Task: estimate the LC-ωPBE-D3(BJ)/SMD//B3LYP-D4 result for the aqueous-phase oxidation of SiF-Si at its Si-Si bond (corner site, H-passivated Si10 cluster, (111) model) by ClO⁻ (reactants plus 3 explicit H2O, etchant conc. 1 M, multistep oxidative route) (remark: this method missed its lab check; the change with temperature is unreliable; the vibrations don't confirm a saddle; only the oxidant's O transfer was searched, and its Cl transfer may be much faster).
Answer: lg(k/s⁻¹) per bond from Eyring theory at 80 °C and c(etchant) = 1 mol/L 3.5

Q: What does ωB97M-V/C-PCM//B3LYP-D4 give for the aqueous cleavage of the In-P bond of In(OH)2(H2O)-PH2 (a cluster model of InP) by H2SO4 (3 further explicit waters, etchant at 1 mol/L, its parts already together, a path on which the metal first binds the new group) (remark: this method missed its lab check; the change with temperature is unreliable; the metal has fewer neighbors than in many solids, so may react far more easily than its film; the metal may hold too few waters; ωB97M-V's barriers on metals are below measured ones)?
A: The log10 k (Eyring, per bond, k in s⁻¹, 80 °C, 1 M preassociated etchant) is -1.8 and the log10 k (Eyring, per bond, k in s⁻¹, 160 °C, 1 M preassociated etchant) is 0.7.

Q: What does r2SCAN-D4/SMD//B3LYP-D4 give for TaO(OH)2–OTaO(OH)2 + H3O⁺(aq) (Ta–O acid hydrolysis, Ta2O5 cluster model) (1 M etchant, +4 explicit H2O, hydrolytic cleavage) (remark: this method missed its lab check; the metal has fewer neighbors than in many solids, so may react far more easily than its film; the metal may hold too few waters; ωB97M-V's barriers on metals are below measured ones; forms with a further bridge, which can be much lower, were left out)?
A: The lg(k/s⁻¹) per bond from Eyring theory at 25 °C and c(etchant) = 1 mol/L is 1.6.

Q: What does PBE0-D3(BJ)/SMD//B3LYP-D4 give for the HF2⁻-induced Si-Si cleavage in water of the SiH2-SiH2 linkage in the cyclic a-Si model cluster SiH2(SiH2)5 (1 M etchant, 3 more waters treated explicitly, associative channel) (remark: this method missed its lab check; the change with temperature is unreliable)?
A: The lg(k/s⁻¹) per bond from Eyring theory at 80 °C and c(etchant) = 1 mol/L is -4.5.

Task: estimate the ωB97M-V/C-PCM//B3LYP-D4 result for water attack on the Si-O bond of the PSG model cluster SiF3-OPO(OH)2, aided by H3PO4, in aqueous solution, cleaving that bond (1 M etchant, 3 more waters treated explicitly, associative channel) (remark: this method missed its lab check; the change with temperature is unreliable).
Answer: lg(k/s⁻¹) per bond from Eyring theory at 80 °C and c(etchant) = 1 mol/L 4.2 and lg(k/s⁻¹) per bond from Eyring theory at 160 °C and c(etchant) = 1 mol/L 5.9

Task: estimate the LC-ωPBE-D3(BJ)/SMD//B3LYP-D4 result for the aqueous cleavage of the Si-O bond of SiF3-OH by H3PO4 (3 further explicit waters, etchant at 1 mol/L, associative path) (remark: this method missed its lab check; the change with temperature is unreliable; rough, as its top isn't a saddle).
Answer: lg(k/s⁻¹) per bond from Eyring theory at 80 °C and c(etchant) = 1 mol/L 4.5 and lg(k/s⁻¹) per bond from Eyring theory at 160 °C and c(etchant) = 1 mol/L 4.3

Task: estimate the LC-ωPBE-D3(BJ)/SMD//B3LYP-D4 result for Ti-N bond breaking at the oxidized surface of titanium nitride (modeled by the cluster Ti(OH)3-NHTi(OH)3) by an aqueous Cl⁻ etchant (3 additional explicit water molecules, 1 M etchant, pathway in which the metal first binds the incoming group) (remark: this method missed its lab check; the change with temperature is unreliable; the metal has fewer neighbors than in many solids, so may react far more easily than its film; the metal may hold too few waters; ωB97M-V's barriers on metals are below measured ones; forms with a further bridge, which can be much lower, were left out).
Answer: lg(k/s⁻¹) per bond from Eyring theory at 80 °C and c(etchant) = 1 mol/L 7.4

Q: What does LC-ωPBE-D3(BJ)/SMD//B3LYP-D4 give for the aqueous cleavage of the Nb-O bond of NbO(OH)2-ONbO(OH)2 (a cluster model of Nb2O5) by HCl (3 further explicit waters, etchant at 1 mol/L, its parts already together, a path on which the metal first binds the new group) (remark: this method missed its lab check; the change with temperature is unreliable; the metal has fewer neighbors than in many solids, so may react far more easily than its film; the metal may hold too few waters; ωB97M-V's barriers on metals are below measured ones; forms with a further bridge, which can be much lower, were left out)?
A: The log10 k (Eyring, per bond, k in s⁻¹, 80 °C, 1 M preassociated etchant) is 7.7.

Task: estimate the DLPNO-CCSD(T)/CBS//B3LYP-D4 plus ωB97M-V/SMD solvation result for the aqueous cleavage of the Si-N bond of Si(NHSiH3)2(OH)-NHSiH3 (a cluster model of silicon nitride) by OH⁻ (3 further explicit waters, etchant at 1 mol/L, associative path) (remark: this method missed its lab check; ωB97M-V's Si-N barriers are far below those from measured etch rates).
Answer: lg(k/s⁻¹) per bond from Eyring theory at 25 °C and c(etchant) = 1 mol/L 1.9

Q: What does ωB97M-V/C-PCM//B3LYP-D4 give for the aqueous Ti(OH)3-OTi(OH)3 + Cl⁻ reaction (Ti–O cleavage, TiO2 cluster model) (3 additional explicit water molecules, 1 M etchant, pathway in which the metal first binds the incoming group) (remark: this method missed its lab check; the change with temperature is unreliable; the metal has fewer neighbors than in many solids, so may react far more easily than its film; the metal may hold too few waters; ωB97M-V's barriers on metals are below measured ones; forms with a further bridge, which can be much lower, were left out)?
A: The lg(k/s⁻¹) per bond from Eyring theory at 80 °C and c(etchant) = 1 mol/L is 3.3.

Task: estimate the PBE0-D3(BJ)/SMD//B3LYP-D4 result for the aqueous HF + H3PO4 etch step that breaks the Si-O bond of the SiO2 model cluster Si(OH)F2-OSiH3 (3 additional explicit water molecules, 1 M preassociated etchant, associative pathway) (remark: this method missed its lab check; the change with temperature is unreliable).
Answer: log10 k (Eyring, per bond, k in s⁻¹, 80 °C, 1 M preassociated etchant) 5.3 and log10 k (Eyring, per bond, k in s⁻¹, 160 °C, 1 M preassociated etchant) 4.8

Task: estimate the DLPNO-CCSD(T)/CBS//B3LYP-D4 plus ωB97M-V/SMD solvation result for breaking of the Si-Si bond in the anionic cluster Si(OH)3-SiH2BH3⁻ by OH⁻ in water (B-doped silicon modelled as a cluster) (1 M etchant, 3 more waters treated explicitly, associative channel) (remark: this method missed its lab check; the change with temperature is unreliable; continuum solvation is poor at so high a charge).
Answer: lg(k/s⁻¹) per bond from Eyring theory at 80 °C and c(etchant) = 1 mol/L -0.7